{"compound": "AgAl3As2Se2", "space_group": "P-4m2, no. 115", "method": "PBEsol, with HSE06's band energies", "electron mobility weighted by the density-of-states effective mass to the power 3/2 [cm²/Vs]": 60, "p-type weighted mobility μp(md*/m0)^(3/2) [cm²/Vs]": 45, "in-plane hole mobility (ab plane of a tetragonal, trigonal or hexagonal crystal) [cm²/Vs]": 63, "electron mobility along the c axis of a tetragonal, trigonal or hexagonal crystal [cm²/Vs]": 790, "ambipolar carrier mobility [cm²/Vs]": 111}
{"compound": "RuAl2", "space_group": "I4/mmm", "lab value": "RuAl2 (Fddd): density = 6.206 g/cm³ (X-ray)", "method": "r2SCAN", "crystallographic density Dx [g/cm³]": 6.26, "E_compound − E_competing phases [meV per atom]": 20, "atomization energy per atom [eV per atom]": 5.24, "density of states at the Fermi level [per eV per atom]": 0.04}
{"compound": "silver cadmium aluminum selenide AgCd2AlSe4", "space_group": "I-42m, no. 121", "method": "PBEsol, with HSE06's band energies", "p-type weighted mobility μp(md*/m0)^(3/2) [cm²/Vs]": 61, "in-plane hole mobility (ab plane of a tetragonal, trigonal or hexagonal crystal) [cm²/Vs]": 27}
{"compound": "RuTa2O7F", "space_group": "Cmmm, no. 65", "method": "HSE06", "calculated band gap [eV]": 1.84}
{"compound": "brownmillerite C2A", "method": "HSE06", "calculated minimum direct band gap [eV]": 5.32}
{"compound": "Nb3Co intermetallic", "space_group": "Pm-3n, no. 223", "system": "(310) face", "method": "r2SCAN", "surface energy σ [J m⁻²]": 2.63}
{"compound": "Ag3In2GaSe6", "space_group": "C2", "method": "HSE06", "total magnetic moment per atom [μ_B/atom]": 0.00}
{"compound": "Li4Sn3", "space_group": "Immm", "system": "(015) surface", "method": "r2SCAN", "workfunction [eV]": 3.71}
{"compound": "praseodymium neodymium nitride Pr3Nd2N4", "space_group": "P-3m1, no. 164", "method": "r2SCAN", "crystallographic density Dx [g/cm³]": 7.08, "E_compound − E_competing phases [meV per atom]": 3}
{"compound": "lanthanum lead silicide La2PbSi2", "space_group": "Cmmm, no. 65", "method": "r2SCAN", "ΔHf [eV per atom]": -0.77}
{"compound": "rhodium hafnium silicide Rh2HfSi", "space_group": "Cmcm, no. 63", "system": "(130) face", "method": "r2SCAN", "workfunction [eV]": 4.29}
{"compound": "magnesium cadmium tin phosphide MgCdSn2P4", "space_group": "I-4, no. 82", "system": "(110) face", "method": "r2SCAN+rVV10", "surface energy σ [J m⁻²]": 0.87}
{"compound": "hafnium iron germanide HfFeGe", "space_group": "P-62m, no. 189", "method": "r2SCAN", "volume [Å³/atom]": 15.6}
{"compound": "Ba2Au7In12", "space_group": "P-6", "method": "r2SCAN", "ΔHf [eV per atom]": -0.44}
{"compound": "lanthanum zinc oxide La4Zn2O", "space_group": "I4/mmm, no. 139", "method": "r2SCAN+rVV10", "bulk modulus [GPa]": 60}
{"compound": "BaLaRh4 intermetallic", "space_group": "F-43m, no. 216", "system": "(311) face", "method": "r2SCAN", "surface energy σ [J m⁻²]": 1.26}
{"compound": "Cu7Ag", "space_group": "Fm-3m", "system": "(111) surface", "method": "r2SCAN", "surface energy σ [J m⁻²]": 1.39}
{"compound": "Tb2Fe5Co12 intermetallic", "space_group": "R-3m, no. 166", "method": "r2SCAN+DMFT at 600 K with a fixed double counting, paramagnetic, from the conductivity under 0.5 eV", "ħω_p (DMFT, σ(ω) integrated from 0 to 0.5 eV) [eV]": 5.02}
{"compound": "Mg2Cd2TeSe3", "space_group": "C2", "method": "r2SCAN+rVV10 with the gap of HSE06, with independent particles", "extinction coefficient k of the film at 633 nm": 0.00, "refractive index n of the film at 633 nm": 2.47}
{"compound": "NiIr3 intermetallic", "space_group": "I4/mmm, no. 139", "system": "(213) face", "method": "r2SCAN", "workfunction [eV]": 5.09}
{"compound": "Mg3TeSe2", "space_group": "Cmc21, no. 36", "system": "temperature: 300", "method": "Boltzmann equation in r2SCAN", "lattice thermal conductivity (κxx + κyy + κzz)/3 at 300 K (r2SCAN, BTE) [W m-1 K-1]": 9.57, "lowest directional κL at 300 K (r2SCAN) [W m-1 K-1]": 8.50, "ratio of maximum to minimum directional lattice thermal conductivity at 300 K from the Boltzmann transport equation with the r2SCAN functional": 1.29, "mean phonon Γ/ω at 300 K (r2SCAN BTE) [%]": 0.77, "proportion of κL due to wave-like phonon tunnelling at 300 K (Boltzmann equation, r2SCAN) [%]": 1.02}
{"compound": "TiCrAs2", "space_group": "P-3m1", "method": "r2SCAN", "maximum atomic magnetic moment μ_max [Bohr magnetons]": 2.89, "volume magnetization μ0M [T]": 0.00, "unsigned degree of spin polarisation at EF [%]": 0.00, "ferromagnetic stabilization energy relative to the lowest competing magnetic order [meV per magnetic atom]": -35}
{"compound": "high-pressure monoclinic niobium trisulphide (10-1)", "method": "r2SCAN+rVV10", "surface energy σ [J m⁻²]": 0.20}
{"compound": "titanium tantalum carbide Ti3TaC4", "space_group": "Pm-3m, no. 221", "method": "r2SCAN", "bulk modulus [GPa]": 286}